{"compound": "tetragonal H1 I1 Li2", "space_group": "P4/mmm", "method": "PET-OMAD-S (machine-learned potential)", "remark": "doubtful: the cell and its end members may not have kept one structure", "enthalpy of mixing ΔH_mix from the Fm-3m end members LiH and LiI [meV/atom]": 288.5}
{"compound": "Li4H3I", "space_group": "Pm-3m", "method": "LDA", "remark": "doubtful: the cell and its end members may not have kept one structure", "enthalpy of mixing ΔH_mix from the Fm-3m end members LiH and LiI [meV/atom]": 351.9}